Relaxed structures from a DFT study of these cases:
- a Si dangling bond (backed by three N) with added O near the interface of Si3N4 on the polar faces of Al0.25Ga0.75N
- a Si dangling bond (backed by three N) near the interface of Si3N4 on the polar faces of Al0.25Ga0.75N

They can include metastable forms and reference structures, such as a clean host or a free molecule. Learned potentials proposed many of the starting structures, and made any amorphous part.

A periodic cell (Al20Ga55H20N146OSi50, charge +1), relaxed in HSE06:
292
Lattice="11.4786 0 0 -0.4415 11.4701 0 -0.3003 -0.2072 23.7841" pbc="T T T"
H 7.309 10.426 -0.001
N 10.164 1.187 0.459
N 0.003 6.633 0.525
N 9.141 4.413 0.674
N 6.043 5.127 0.653
N 6.956 2.006 0.774
N 3.779 2.713 0.831
N 0.704 3.506 0.84
N 2.093 8.905 0.84
N 10.539 9.687 0.822
N 4.285 11.084 0.783
N 1.611 0.415 0.944
N 3.057 5.809 0.945
N 8.283 7.399 0.895
N 5.209 8.067 0.888
N 7.45 10.448 0.995
Ga 8.71 2.507 1.237
Ga 5.651 3.236 1.335
Ga 10.115 7.866 1.332
Al 9.232 10.972 1.328
Ga 6.526 0.305 1.434
Al 0.373 1.669 1.362
Ga 10.919 4.875 1.395
Ga 7.794 5.603 1.401
Al 4.716 6.299 1.431
Ga 1.751 7.054 1.374
Al 0.813 10.193 1.427
Ga 3.324 0.9 1.458
Ga 2.533 4.103 1.457
Ga 6.957 8.654 1.516
Ga 3.868 9.332 1.498
N 8.772 2.523 3.237
N 9.211 10.944 3.235
N 0.338 1.758 3.271
N 5.64 3.349 3.305
N 10.943 4.855 3.301
N 7.798 5.561 3.328
N 10.083 7.85 3.285
N 0.844 10.085 3.328
N 6.508 0.223 3.368
N 3.473 0.964 3.386
N 2.55 4.065 3.396
N 4.801 6.344 3.35
N 1.711 7.123 3.364
N 6.926 8.63 3.425
N 3.877 9.333 3.414
Ga 1.666 0.454 3.928
Ga 10.077 1.251 3.941
Ga 6.974 2.038 3.911
Ga 9.176 4.3 3.933
Al 3.02 5.839 3.913
Ga 10.53 9.654 3.931
Ga 3.889 2.773 3.972
Ga 0.781 3.526 3.962
Al 6.066 5.074 3.953
Ga -0.054 6.615 3.989
Ga 8.307 7.354 3.958
Al 5.199 8.09 4.003
Al 2.12 8.862 3.997
Ga 7.435 10.446 3.965
Ga 4.328 11.154 4.035
N 6.097 5.053 5.838
N 2.99 5.852 5.837
N 1.685 0.471 5.892
N 10.086 1.238 5.888
N 6.975 1.974 5.883
N 3.889 2.762 5.913
N 0.765 3.552 5.912
N 9.24 4.311 5.882
N -0.041 6.567 5.934
N 8.324 7.37 5.894
N 5.184 8.139 5.881
N 2.156 8.861 5.895
N 10.527 9.66 5.877
N 7.413 10.466 5.912
N 4.36 11.14 5.98
Al 6.54 0.227 6.521
Ga 8.751 2.511 6.501
Ga 5.659 3.272 6.524
Ga 2.562 4.06 6.513
Al 10.973 4.809 6.513
Ga 7.864 5.568 6.483
Ga 4.766 6.329 6.503
Al 1.715 7.101 6.484
Ga 10.103 7.881 6.522
Ga 6.969 8.653 6.495
Al 3.888 9.374 6.518
Ga 0.824 10.155 6.545
Ga 9.203 10.927 6.537
Ga 3.447 0.979 6.558
Ga 0.376 1.748 6.554
N 6.539 0.229 8.425
N 8.758 2.51 8.444
N 10.993 4.795 8.409
N 7.83 5.561 8.419
N 1.728 7.101 8.373
N 6.951 8.635 8.439
N 3.925 9.338 8.408
N 3.425 1.014 8.521
N 0.419 1.711 8.522
N 5.631 3.294 8.481
N 2.614 4.015 8.473
N 4.828 6.322 8.463
N 10.107 7.918 8.462
N 0.847 10.2 8.514
N 9.214 10.924 8.487
Ga 9.202 4.317 9.017
Al 6.111 5.041 9.037
Ga -0.038 6.608 9.011
Ga 8.319 7.365 9.003
Al 5.228 8.096 9.013
Ga 10.092 1.246 9.1
Ga 6.983 2.012 9.082
Al 3.9 2.77 9.102
Ga 0.85 3.524 9.126
Ga 3.024 5.82 9.081
Ga 2.154 8.865 9.096
Ga 7.428 10.421 9.071
Ga 4.313 11.147 9.054
Al 1.72 0.464 9.159
Ga 10.561 9.7 9.178
N 9.21 4.316 10.943
N 6.142 5.008 10.932
N -0.008 6.644 10.934
N 8.36 7.382 10.913
N 5.228 8.09 10.902
N 10.085 1.303 11.046
N 3.913 2.78 11.008
N 2.976 5.848 11.032
N 7.439 10.426 11.037
N 4.276 11.06 10.997
N 1.696 0.461 11.082
N 7.048 1.996 11.056
N 0.84 3.508 11.128
N 2.183 8.816 11.066
N 10.566 9.758 11.201
Ga 10.983 4.869 11.513
Ga 4.795 6.274 11.536
Ga 7.006 8.606 11.534
Ga 6.474 0.184 11.579
Al 0.37 1.721 11.646
Al 8.802 2.583 11.568
Ga 5.681 3.244 11.622
Ga 7.877 5.62 11.566
Ga 10.117 7.902 11.591
Al 3.937 9.273 11.564
Ga 3.482 0.977 11.704
Al 1.676 7.078 11.654
Ga 9.146 11.034 11.733
Ga 2.622 4.073 11.801
Ga 0.95 10.132 11.851
H 0.279 1.534 13.232
H 3.699 1.134 13.285
N 6.125 0.081 13.421
N 8.98 2.94 13.376
N 10.827 5.19 13.448
N 5.041 6.114 13.436
N 7.018 8.283 13.424
N 8.102 5.753 13.484
N 1.404 7.158 13.529
N 10.018 7.799 13.487
N 4.077 8.705 13.511
N 2.985 4.317 13.692
N 9.051 0.017 13.803
N 5.603 3.176 13.759
N 1.59 9.849 13.814
H 6.578 3.436 13.946
H 0.017 4.527 13.863
Si 9.186 4.557 13.92
H 4.277 9.641 13.896
Si 8.422 7.392 13.976
Si 5.514 7.632 13.976
Si -0.193 6.827 14.112
Si 4.584 4.693 14.245
H 0.543 2.676 14.332
Si 2.395 8.359 14.261
H 9.341 10.98 14.347
Si 5.662 1.406 14.461
Si 6.985 11.228 14.47
Si 8.891 1.734 14.569
N 0.619 3.418 15.039
Si 0.937 10.59 15.141
N 7.31 1.41 15.171
Si 2.229 3.962 15.171
N 1.562 0.791 15.446
N 10.707 10.63 15.542
N 9.247 4.3 15.588
N 5.713 7.681 15.683
N 8.487 7.822 15.69
N 4.702 0.536 15.773
N 10.153 1.832 15.772
N 3.42 2.797 15.751
N 6.609 10.198 15.755
N -0.366 6.756 15.879
N 2.828 8.055 15.942
Si 10.666 3.453 16.023
N 4.739 4.909 16.003
Si -0.078 0.775 16.173
Si 3.06 1.232 16.167
H 9.069 5.079 16.205
Si 7.065 8.597 16.2
N 2.009 5.296 16.326
Si 4.394 8.055 16.608
Si 9.803 7.521 16.747
Si 5.283 10.895 16.729
N 1.29 9.962 16.784
H 6.453 2.108 16.906
Si 4.575 3.409 16.886
Si 0.518 5.73 17.031
Si 3.503 5.494 17.149
Si -0.364 10.138 17.154
N 4.25 9.63 17.338
N -0.385 4.185 17.483
Si 2.524 9.088 17.463
N 5.757 2.405 17.6
H 6.84 5.944 17.662
N 2.618 1.424 17.81
N 10.284 8.857 17.789
N -0.18 0.233 17.892
N 7.061 8.708 17.924
N 6.862 0.064 18.033
N 9.406 6.374 17.957
N 4.014 6.998 17.954
N 3.556 4.08 18.118
H 2.044 0.693 18.205
H 8.84 2.091 18.34
N 0.639 6.686 18.491
Si 7.937 5.888 18.649
Si 7.297 10.244 18.727
Si 2.69 2.801 18.822
Si 10.091 3.827 18.913
Si 6.005 1.282 18.954
N 9.648 2.143 18.955
N 8.375 4.343 19.216
Si 10.581 6.461 19.248
N 4.805 7.083 19.181
N 2.159 8.778 19.206
Si 10.31 0.607 19.287
Si 6.354 7.9 19.302
N 8.885 10.569 19.393
Si 10.075 9.224 19.48
N 4.943 0.07 19.73
N 1.265 2.999 19.817
Si 1.683 7.172 19.817
N 5.512 4.543 20.028
N 10.92 4.928 19.954
N 3.744 2.32 20.055
N 7.408 6.805 20.062
N 6.384 9.511 20.111
N 2.595 5.729 20.225
N 9.858 7.711 20.172
N 2.087 0.268 20.333
N 6.521 2.261 20.299
Si 7.144 3.906 20.312
Si 4.406 5.832 20.386
N -0.04 9.827 20.408
Si 1.705 10.015 20.37
Si 1.092 4.598 20.519
Si 3.681 0.747 20.629
Si 5.014 3.084 20.729
Si 4.834 10.157 20.667
Si 1.075 1.567 20.883
H -0.393 10.633 20.937
N 10.948 0.881 20.989
Si 8.623 7.307 21.279
H 0.162 8.165 21.302
N 0.705 7.307 21.389
N 3.237 9.901 21.434
Si 7.244 10.025 21.726
O 4.976 6.133 21.945
N 8.376 0.194 21.98
N 7.302 4.33 22.029
N 8.128 8.677 22.125
N 0.722 4.79 22.216
N 9.501 6 22.198
N 5.572 10.362 22.235
H 7.555 0.737 22.26
N 3.97 0.914 22.314
N 4.537 3.515 22.312
Si 9.782 1.211 22.374
N 1.599 2.261 22.383
N 10.049 2.996 22.368
Si -0.204 6.215 22.498
Si 8.914 4.386 22.694
Si 5.667 4.78 22.695
Si 4.048 10.871 22.849
Si 3.341 2.387 22.906
Si 0.302 3.309 22.907
H 1.853 8.671 23.605
H 10.213 9.471 23.584
H 7.939 7.358 23.671
H 4.916 7.852 23.651

A periodic cell (Al20Ga55H20N146OSi50, net moment 1 μB), relaxed in HSE06:
292
Lattice="11.4786 0 0 -0.4415 11.4701 0 -0.3003 -0.2072 23.7841" pbc="T T T"
H 7.323 10.307 0.024
N 10.209 1.211 0.471
N 0.054 6.637 0.531
N 9.188 4.41 0.67
N 6.156 4.929 0.744
Al 4.894 6.38 0.664
N 7.001 1.963 0.794
N 3.835 2.719 0.819
N 0.772 3.539 0.832
N 2.127 8.919 0.847
N 10.564 9.684 0.825
N 4.302 11.097 0.768
N 8.296 7.367 0.917
N 5.269 8.206 0.85
N 1.638 0.425 0.958
N 3.123 5.843 0.983
N 7.491 10.428 1.01
Ga 8.744 2.499 1.24
Ga 10.124 7.864 1.329
Al 9.26 10.982 1.322
Ga 6.547 0.267 1.421
Ga 3.366 0.896 1.435
Al 0.407 1.686 1.355
Ga 5.704 3.177 1.404
Ga 10.951 4.874 1.391
Ga 7.831 5.559 1.442
Ga 1.742 7.116 1.413
Al 0.832 10.204 1.425
Ga 2.589 4.048 1.474
Ga 3.899 9.368 1.522
Ga 7.005 8.646 1.567
N 8.79 2.52 3.249
N 9.228 10.945 3.238
N 0.358 1.768 3.269
N 10.957 4.851 3.303
N 10.096 7.845 3.289
N 0.855 10.08 3.329
N 6.525 0.206 3.37
N 3.488 0.967 3.381
N 5.657 3.314 3.355
N 2.574 4.082 3.389
N 7.816 5.55 3.362
N 4.77 6.343 3.384
N 1.728 7.112 3.362
N 3.883 9.342 3.433
N 6.943 8.617 3.463
Ga 1.684 0.454 3.917
Ga 10.095 1.25 3.942
Ga 6.995 2.017 3.928
Ga 9.187 4.292 3.949
Al 6.044 5.082 3.923
Al 3.06 5.849 3.944
Ga 10.54 9.651 3.933
Ga 3.906 2.764 3.989
Ga 0.796 3.532 3.963
Ga -0.048 6.609 3.993
Ga 8.319 7.339 3.978
Al 5.192 8.063 3.99
Al 2.135 8.865 4.004
Ga 7.449 10.438 3.975
Ga 4.343 11.156 4.041
N 6.098 5.047 5.835
N 1.69 0.464 5.889
N 10.094 1.232 5.892
N 6.984 1.962 5.899
N 3.885 2.758 5.926
N 0.771 3.549 5.913
N 9.247 4.303 5.897
N 2.981 5.845 5.862
N -0.037 6.563 5.938
N 8.33 7.362 5.912
N 5.186 8.138 5.886
N 2.155 8.852 5.899
N 10.53 9.653 5.882
N 7.419 10.461 5.924
N 4.363 11.137 5.988
Al 6.544 0.218 6.533
Ga 8.757 2.502 6.51
Ga 5.665 3.27 6.521
Ga 2.562 4.056 6.529
Al 10.976 4.805 6.521
Ga 7.859 5.558 6.486
Ga 4.771 6.325 6.498
Al 1.713 7.097 6.5
Ga 10.104 7.876 6.534
Ga 6.966 8.646 6.498
Al 3.892 9.367 6.519
Ga 0.825 10.15 6.549
Ga 9.206 10.92 6.543
Ga 3.448 0.97 6.564
Ga 0.381 1.741 6.555
N 6.534 0.218 8.436
N 10.988 4.792 8.415
N 7.822 5.553 8.425
N 1.72 7.098 8.386
N 6.942 8.627 8.444
N 3.918 9.331 8.41
N 3.419 1.003 8.524
N 0.414 1.703 8.524
N 8.755 2.503 8.451
N 5.627 3.286 8.482
N 2.606 4.008 8.485
N 4.823 6.317 8.466
N 10.101 7.911 8.473
N 0.842 10.193 8.519
N 9.209 10.916 8.493
Ga 9.194 4.312 9.024
Al 6.102 5.035 9.045
Ga -0.044 6.603 9.027
Ga 8.307 7.359 9.011
Al 5.219 8.089 9.023
Ga 10.084 1.237 9.106
Ga 6.976 2.002 9.086
Al 3.896 2.76 9.101
Ga 0.839 3.517 9.131
Ga 3.021 5.817 9.087
Ga 2.151 8.86 9.11
Ga 7.423 10.408 9.082
Ga 4.307 11.134 9.062
Al 1.714 0.455 9.166
Ga 10.556 9.694 9.19
N 9.193 4.313 10.948
N 6.126 5 10.94
N -0.02 6.64 10.949
N 8.34 7.379 10.921
N 5.209 8.084 10.913
N 10.066 1.295 11.049
N 3.901 2.765 11
N 2.964 5.842 11.034
N 7.429 10.409 11.045
N 4.263 11.046 11.002
N 1.684 0.451 11.088
N 7.036 1.981 11.057
N 0.818 3.497 11.126
N 2.176 8.806 11.076
N 10.555 9.753 11.208
Ga 10.966 4.864 11.524
Ga 6.464 0.168 11.587
Al 0.351 1.708 11.645
Al 8.784 2.579 11.573
Ga 5.668 3.229 11.626
Ga 7.859 5.618 11.579
Ga 4.782 6.271 11.555
Ga 10.095 7.898 11.601
Ga 6.981 8.593 11.562
Al 3.926 9.263 11.6
Ga 3.474 0.965 11.701
Al 1.668 7.071 11.673
Ga 2.603 4.058 11.78
Ga 9.129 11.027 11.752
Ga 0.941 10.115 11.864
H 0.233 1.51 13.223
H 3.708 1.118 13.284
N 6.099 0.024 13.42
N 8.943 2.944 13.38
N 6.977 8.271 13.45
N 10.797 5.195 13.451
N 8.078 5.764 13.494
N 5.011 6.1 13.453
N 1.39 7.151 13.546
N 9.988 7.808 13.493
N 4.056 8.683 13.553
N 5.573 3.137 13.729
N 2.951 4.279 13.656
N 9.023 0.003 13.803
N 1.573 9.825 13.812
H 6.544 3.391 13.941
H -0.017 4.531 13.874
Si 9.154 4.562 13.928
H 4.26 9.615 13.946
Si 8.393 7.405 14.005
Si 5.487 7.61 14.042
Si -0.217 6.836 14.111
Si 4.551 4.65 14.213
H 0.455 2.65 14.304
Si 2.382 8.34 14.314
H 9.32 10.98 14.354
Si 5.613 1.352 14.451
Si 6.958 11.193 14.483
Si 8.845 1.725 14.563
N 0.56 3.39 15.008
N 7.266 1.388 15.146
Si 2.179 3.906 15.124
Si 0.9 10.601 15.105
N 1.53 0.803 15.368
N 10.676 10.651 15.527
N 9.21 4.316 15.595
N 3.374 2.742 15.7
N 8.464 7.851 15.712
N 4.663 0.473 15.763
N 10.106 1.838 15.761
N 5.688 7.653 15.753
N 6.588 10.178 15.78
N 4.702 4.837 15.945
N -0.384 6.787 15.863
Si 10.622 3.459 16.024
N 2.808 8.04 16.006
Si -0.092 0.808 16.128
Si 3.027 1.181 16.132
H 9.047 5.106 16.201
N 1.951 5.252 16.256
Si 7.035 8.59 16.286
Si 9.809 7.582 16.744
N 1.285 10.021 16.743
Si 4.537 3.344 16.834
Si 4.374 7.924 16.752
Si 5.27 10.865 16.77
H 6.421 2.058 16.921
Si 0.495 5.751 17.002
Si 3.443 5.394 17.062
Si -0.365 10.2 17.146
Si 2.511 9.162 17.438
N 4.242 9.576 17.368
N 11.073 4.214 17.466
N 5.69 2.358 17.57
H 6.819 6.055 17.692
N 2.581 1.355 17.773
N 10.302 8.915 17.786
N -0.142 0.316 17.853
N 9.412 6.432 17.94
N 6.84 0.121 18.025
N 4.058 6.699 17.961
N 7.087 8.775 18
N 3.502 4.001 18.057
H 2.016 0.622 18.172
N 0.609 6.746 18.435
H 8.74 2.152 18.55
Si 7.94 6.001 18.645
Si 7.369 10.366 18.726
Si 2.686 2.722 18.786
Si 10.071 3.894 18.904
Si 5.895 1.278 19.002
N 9.658 2.214 18.977
N 8.368 4.437 19.191
Si 10.577 6.513 19.226
N 2.111 8.845 19.176
Si 10.368 0.686 19.269
N 8.98 10.676 19.348
Si 10.109 9.298 19.484
Si 6.508 8.132 19.56
Si 4.287 6.284 19.698
N 4.986 -0.087 19.807
N 1.331 3.031 19.834
Si 1.612 7.265 19.776
N 3.854 2.26 19.935
N 10.95 4.977 19.936
N 5.431 4.894 20.032
N 2.567 5.86 20.123
N 7.504 6.868 20.093
N 4.9 7.942 20.095
N 6.423 2.478 20.208
N 9.904 7.773 20.168
N 6.651 9.757 20.169
N 2.139 0.314 20.348
Si 7.109 4.058 20.273
N -0.025 9.887 20.437
Si 1.72 10.056 20.418
Si 1.15 4.663 20.464
Si 3.775 0.71 20.64
Si 4.912 3.34 20.594
Si 4.788 9.725 20.648
Si 1.134 1.595 20.901
N 10.994 0.936 20.993
H -0.38 10.701 20.951
Si 8.694 7.38 21.316
H 0.157 8.223 21.343
N 0.705 7.365 21.396
N 3.14 9.872 21.515
Si 7.269 10.091 21.766
N 8.381 0.276 22.025
N 7.348 4.357 22.005
N 4.532 3.562 22.246
N 0.802 4.836 22.192
N 9.555 6.033 22.213
N 8.216 8.749 22.175
N 4.049 0.911 22.321
N 5.533 10.138 22.255
H 7.579 0.819 22.361
Si 9.819 1.256 22.371
N 1.666 2.288 22.394
N 10.117 3.04 22.378
Si -0.161 6.242 22.481
Si 8.958 4.414 22.681
O 5.069 6.169 22.696
Si 5.757 4.712 22.759
Si 4.049 10.813 22.8
Si 3.426 2.384 22.881
Si 0.374 3.349 22.887
H 5.079 8.25 23.646
H 1.898 8.703 23.611
H 10.207 9.462 23.587
H 7.926 7.325 23.693

A periodic cell (Al20Ga55H20N146OSi50, charge -1), relaxed in HSE06:
292
Lattice="11.4786 0 0 -0.4415 11.4701 0 -0.3003 -0.2072 23.7841" pbc="T T T"
H 7.245 10.35 0.019
N 10.176 1.193 0.477
N 0.011 6.628 0.541
N 9.15 4.41 0.691
N 6.041 5.063 0.708
N 6.967 1.99 0.808
N 3.802 2.701 0.84
N 2.098 8.895 0.849
N 10.539 9.678 0.828
N 4.286 11.071 0.782
N 0.714 3.506 0.853
N 8.277 7.379 0.908
N 5.214 8.046 0.918
N 1.614 0.408 0.976
N 3.057 5.796 0.997
N 7.445 10.428 1.005
Ga 8.724 2.497 1.236
Ga 10.113 7.853 1.326
Al 9.226 10.966 1.313
Ga 6.513 0.281 1.423
Ga 3.343 0.88 1.446
Al 0.378 1.667 1.365
Ga 5.658 3.208 1.369
Ga 10.928 4.874 1.397
Ga 7.792 5.58 1.412
Al 4.726 6.277 1.437
Ga 1.751 7.049 1.378
Al 0.814 10.181 1.426
Ga 2.543 4.079 1.459
Ga 6.957 8.636 1.53
Ga 3.876 9.325 1.496
N 8.773 2.514 3.249
N 9.206 10.935 3.232
N 0.335 1.751 3.28
N 5.64 3.33 3.336
N 10.943 4.846 3.311
N 7.798 5.547 3.344
N 10.079 7.839 3.289
N 0.839 10.071 3.334
N 6.506 0.208 3.372
N 3.475 0.951 3.39
N 2.551 4.046 3.407
N 4.805 6.329 3.367
N 1.707 7.114 3.376
N 6.926 8.616 3.443
N 3.875 9.32 3.423
Ga 1.666 0.443 3.916
Ga 10.074 1.24 3.94
Ga 6.976 2.019 3.914
Ga 9.177 4.289 3.938
Al 3.02 5.826 3.903
Ga 10.523 9.644 3.927
Ga 3.886 2.755 3.981
Ga 0.78 3.517 3.965
Al 6.066 5.059 3.964
Ga -0.057 6.607 3.991
Ga 8.305 7.34 3.963
Al 5.196 8.076 4.007
Al 2.119 8.852 3.999
Ga 7.433 10.435 3.962
Ga 4.327 11.14 4.035
N 6.093 5.041 5.849
N 2.984 5.841 5.837
N 1.679 0.46 5.889
N 10.08 1.226 5.892
N 6.972 1.96 5.89
N 3.883 2.75 5.923
N 0.759 3.543 5.918
N 9.235 4.301 5.891
N -0.048 6.557 5.94
N 8.319 7.358 5.902
N 5.179 8.127 5.887
N 2.15 8.851 5.898
N 10.518 9.65 5.877
N 7.408 10.455 5.915
N 4.355 11.129 5.983
Al 6.535 0.215 6.525
Ga 8.745 2.5 6.507
Ga 5.655 3.259 6.529
Ga 2.556 4.05 6.515
Al 10.967 4.8 6.518
Ga 7.858 5.557 6.491
Ga 4.758 6.317 6.506
Al 1.709 7.09 6.484
Ga 10.096 7.872 6.526
Ga 6.963 8.643 6.497
Al 3.882 9.364 6.519
Ga 0.815 10.145 6.543
Ga 9.196 10.916 6.54
Ga 3.44 0.965 6.559
Ga 0.369 1.737 6.554
N 6.531 0.219 8.427
N 8.748 2.502 8.448
N 10.982 4.787 8.412
N 7.819 5.551 8.425
N 1.718 7.092 8.372
N 6.941 8.626 8.44
N 3.916 9.329 8.406
N 3.415 1.002 8.518
N 0.407 1.702 8.52
N 5.623 3.284 8.485
N 2.603 4.006 8.475
N 4.819 6.311 8.463
N 10.096 7.91 8.464
N 0.834 10.19 8.51
N 9.203 10.915 8.489
Ga 9.191 4.309 9.028
Al 6.1 5.031 9.05
Ga -0.05 6.601 9.016
Ga 8.308 7.356 9.012
Al 5.218 8.086 9.017
Ga 10.079 1.236 9.106
Ga 6.973 2.001 9.092
Al 3.89 2.759 9.104
Ga 0.838 3.516 9.131
Ga 3.014 5.812 9.086
Ga 2.144 8.857 9.098
Ga 7.418 10.41 9.082
Ga 4.305 11.136 9.059
Al 1.707 0.454 9.157
Ga 10.549 9.692 9.19
N 9.195 4.312 10.949
N 6.128 4.997 10.94
N -0.027 6.639 10.934
N 8.345 7.374 10.917
N 5.216 8.08 10.897
N 10.066 1.296 11.047
N 3.901 2.768 11.001
N 2.961 5.842 11.029
N 7.427 10.415 11.042
N 4.267 11.051 10.995
N 1.677 0.454 11.067
N 7.037 1.985 11.059
N 0.822 3.499 11.126
N 2.172 8.811 11.056
N 10.548 9.752 11.202
Ga 10.969 4.865 11.529
Ga 6.462 0.172 11.597
Al 0.354 1.709 11.642
Al 8.787 2.58 11.579
Ga 5.665 3.229 11.641
Ga 7.859 5.617 11.588
Ga 4.78 6.269 11.554
Ga 10.097 7.896 11.609
Ga 6.988 8.593 11.552
Al 3.928 9.264 11.573
Ga 3.463 0.964 11.702
Al 1.661 7.075 11.655
Ga 2.61 4.062 11.802
Ga 9.128 11.028 11.759
Ga 0.934 10.126 11.86
H 0.25 1.505 13.218
H 3.65 1.103 13.274
N 6.117 0.057 13.432
N 8.962 2.944 13.382
N 5.02 6.11 13.443
N 6.996 8.274 13.43
N 10.811 5.196 13.454
N 8.088 5.757 13.499
N 1.379 7.176 13.509
N 9.991 7.803 13.501
N 4.064 8.71 13.489
N 5.589 3.148 13.737
N 2.969 4.295 13.672
N 9.04 0.004 13.804
N 1.548 9.862 13.773
H 6.56 3.408 13.941
H -0.003 4.531 13.881
Si 9.171 4.561 13.936
H 4.266 9.634 13.901
Si 8.397 7.402 14.016
Si 5.492 7.63 14.01
Si -0.204 6.839 14.121
Si 4.568 4.673 14.245
Si 2.375 8.384 14.248
H 0.491 2.653 14.325
H 9.336 10.98 14.358
Si 5.649 1.378 14.484
Si 6.975 11.203 14.495
Si 8.873 1.729 14.573
N 0.583 3.404 15.016
Si 0.916 10.596 15.121
N 7.299 1.399 15.164
Si 2.204 3.931 15.152
N 1.544 0.8 15.388
N 10.688 10.644 15.541
N 9.233 4.309 15.601
N 3.39 2.76 15.717
N 5.69 7.679 15.703
N 8.465 7.831 15.728
N 4.683 0.502 15.764
N 10.136 1.837 15.764
N 6.612 10.187 15.787
N -0.369 6.775 15.877
N 2.795 8.149 15.884
Si 10.65 3.457 16.037
N 4.734 4.85 15.973
Si -0.075 0.796 16.148
Si 3.041 1.2 16.145
H 9.054 5.089 16.217
N 1.987 5.259 16.272
Si 7.026 8.583 16.286
Si 4.335 7.935 16.658
Si 9.814 7.554 16.764
N 1.292 10.011 16.765
Si 5.266 10.864 16.767
Si 4.542 3.375 16.866
H 6.429 2.077 16.969
Si 0.538 5.739 17.016
Si 3.482 5.471 17.132
Si -0.352 10.18 17.159
N 4.244 9.591 17.334
Si 2.533 9.123 17.439
N -0.383 4.201 17.485
N 5.688 2.366 17.608
H 6.862 6.002 17.691
N 2.58 1.378 17.782
N 10.316 8.889 17.799
N -0.143 0.297 17.869
N 3.925 6.871 17.872
N 6.822 0.108 18.039
N 9.448 6.405 17.975
N 7.06 8.752 18.002
N 3.514 4.029 18.086
H 2.039 0.632 18.191
N 0.683 6.695 18.476
H 8.727 2.16 18.613
Si 7.963 5.969 18.67
Si 7.344 10.344 18.734
Si 2.721 2.739 18.804
Si 10.096 3.884 18.928
Si 5.868 1.254 19.025
N 9.671 2.203 18.98
N 2.124 8.849 19.198
Si 10.357 0.664 19.272
N 8.392 4.418 19.257
Si 10.632 6.499 19.264
N 8.966 10.653 19.346
Si 6.459 8.096 19.547
Si 10.101 9.278 19.492
N 4.973 -0.14 19.834
Si 1.741 7.228 19.773
N 3.921 2.196 19.901
N 1.39 3.03 19.888
N 10.986 4.955 19.963
N 5.484 4.79 20.09
N 7.484 6.853 20.093
N 9.901 7.754 20.181
N 4.899 7.911 20.216
N 6.632 9.723 20.173
N 6.474 2.401 20.265
Si 7.123 4.014 20.33
N 2.658 5.85 20.307
N 2.125 0.297 20.361
Si 1.702 10.034 20.432
Si 1.184 4.657 20.538
N -0.042 9.875 20.452
Si 4.96 3.245 20.635
Si 4.446 6.202 20.584
Si 3.764 0.668 20.651
Si 4.778 9.697 20.687
Si 1.126 1.58 20.915
N 10.981 0.928 21.002
H -0.398 10.687 20.965
Si 8.679 7.36 21.312
H 0.153 8.179 21.319
N 0.707 7.328 21.394
N 3.12 9.854 21.552
Si 7.252 10.062 21.767
N 8.368 0.249 22.012
N 7.301 4.357 22.07
H 7.547 0.824 22.22
N 0.764 4.804 22.237
N 9.532 6.014 22.215
O 4.954 6.142 22.203
N 8.197 8.722 22.187
N 4.023 0.897 22.335
N 4.489 3.529 22.263
N 5.527 10.139 22.279
Si 9.792 1.241 22.369
N 1.626 2.255 22.428
N 10.066 3.022 22.393
Si -0.176 6.228 22.489
Si 8.923 4.409 22.704
Si 5.652 4.746 22.74
Si 4.032 10.797 22.814
Si 3.378 2.358 22.907
Si 0.33 3.323 22.913
H 1.867 8.675 23.612
H 10.193 9.45 23.589
H 7.931 7.355 23.683
H 4.936 7.833 23.68
